## hydrogen-covered silicon (001)-2×1 surface with its in-plane lattice parameter changed by +3.0%, neutral N atom on Si's site, slab model with a 2.51 nm² lateral cell
rev-vdW-DF2//r²SCAN+rVV10 results
remark: r2SCAN+rVV10 missed its lab check
segregation energy from the 9th atomic layer to the surface layer, with the displaced H of that site given off as ½ H₂, negative if favorable: -1.27 eV